First-principles data

Q: What does r²SCAN give for Y2AsO (R-3m)?
A: The electron occupation of the 4d subshell per yttrium atom is 1.9, the band center ε_4d − EF of occupied Y states is -3.50 eV, the electron occupation of the 4s subshell per arsenic atom is 1.4, the band center ε_4s − EF of occupied As states is -11.32 eV, the electron occupation of the 4p subshell per arsenic atom is 3.9 and the band center ε_4p − EF of occupied As states is -3.21 eV.

Task: estimate the r²SCAN result for SnPd5Ca2 (I4mm).
Answer: average net Bader charge per Ca atom 1.33 e, average net Bader charge per Pd atom -0.57 e and average net Bader charge per Sn atom 0.21 e

Task: estimate the r²SCAN result for Nb2CoSrN4 (Cmcm).
Answer: atomic volume 11.7 A^3/atom

Q: What does r²SCAN give for Rh2BaB2 (Fddd)?
A: The formation energy per atom is -0.53 eV/atom.

Q: What does r2SCAN+rVV10 give for SnBi2Se4 (Cmcm)?
A: The hydrostatic pressure coefficient of the energy gap is -33.2 meV/GPa, the calculated derivative of the band gap with respect to ln V is 1.44 eV, the calculated aV (lowest direct gap) is 1.04 eV and the K is 43.2 GPa.

Task: estimate the r²SCAN result for CaS2O7 (P-1).
Answer: shortest S–O bond length 1.44 angstrom and shortest Ca–O bond length 2.32 angstrom

Task: estimate the r2SCAN+rVV10 result for C16H40Br6Mg4O5 (I-4).
Answer: me* (DOS) 0.89 m_0, effective density of states in the conduction band at room temperature 2.1e+19 per cm³, energy of the next conduction band above the lowest one 0.58 eV, effective hole mass 2.1 m_0, hole DOS mass mdh 9.7 m_0 and NV (300 K) 7.6e+20 per cm³

Task: estimate the r²SCAN result for Rh2Mn4As3 (Amm2).
Answer: net magnetization 0.95 μB per atom

Q: What does r2SCAN+rVV10 give for CrLiP2S6 (C2/c)?
A: The electron effective mass m* (in-plane) is 6.5 m_0, the me* (DOS) is 5.7 m_0, the effective density of states in the conduction band at room temperature is 3.4e+20 per cm³, the energy difference from the first conduction band to the next with the same spin is 0.00 eV, the effective hole mass is 4.8 m_0 and the intralayer hole effective mass is 5.0 m_0.

Q: What does r2SCAN+rVV10 give for Bi2InAg (P4/mmm)?
A: The average net Bader charge per Ag atom is -0.07 e, the average net Bader charge per In atom is 0.14 e and the average net Bader charge per Bi atom is -0.04 e.

Q: What does r²SCAN give for Co4PdSe8 (F-43m)?
A: The volume-specific absorption cross-section σ_abs/V of a small sphere in H₂O (400–700 nm) is 17 μm²/μm³ and the volume-specific absorption cross-section σ_abs/V of a small sphere in H₂O (700–1350 nm) is 8.9 μm²/μm³.

Task: estimate the r²SCAN result for Ce4LiS5 (I4/m).
Answer: shortest Li–S bond length 2.81 angstrom and shortest Ce–S bond length 2.87 angstrom